| Crystal | Symmetry | System | experimental value | Method | Remark | Formation energy [eV per atom] |
|---|---|---|---|---|---|---|
| Pb4STe3 | Pm | - | - | revTPSS | doubtful: it includes the strain energy of another functional's geometry | -0.4 |
| LuPtBi | P42/mmc | - | - | DFT-PBEsol | - | -0.7 |
| MoSi8TaW2 | P2/m, no. 10 | - | - | DFT (LDA) | doubtful: it includes the strain energy of another functional's geometry | -0.5 |
| ordered Hf0.8Zr0.2N | I4/mmm, no. 139 | - | - | DFT-r2SCAN | doubtful: it includes the strain energy of another functional's geometry | -2.0 |
| MnZn4S5 | P3m1 | P3m1 order with 10% unlike pairs | - | DFT-PBE | - | -0.7 |
| WTa2N3 | P-6m2 | - | - | DFT-PBE | doubtful: it includes the strain energy of another functional's geometry | -0.8 |
| GeHf2O8Si | Pm, no. 6 | - | - | DFT-PBEsol | - | -2.9 |
| Al2BInSb4 | P3m1, no. 156 | - | - | DFT-r2SCAN | - | 0.1 |
| PbSc4Te7 | P-3m1, no. 164 | - | - | rev-vdW-DF2 | - | -1.1 |
| MoO6Se | P6/mmm, no. 191 | - | - | DFT-PBEsol | - | -1.1 |
| C2NbV | P-6m2, no. 187 | - | - | DFT-PBE | - | -0.4 |
| tantalum pentoxide | I4/mmm, no. 139 | - | Ta2O5 (phase not stated): formation enthalpy = -486 kcal/mol, or -3.011 eV/atom (298 K) | DFT-PBE | doubtful: it includes the strain energy of another functional's geometry | -2.7 |
| Ge3HfSi2 | Cm, no. 8 | - | - | DFT-r2SCAN | - | 0.2 |
| CuNi2O3 | C2/m, no. 12 | - | - | DFT-PBEsol | - | -0.6 |
| GeHf3O8 | Pmm2, no. 25 | - | - | MACE-MPA-0 (machine-learned potential) | - | -3.1 |
| Pb2CGe | P3m1 | - | - | revPBE | - | 1.0 |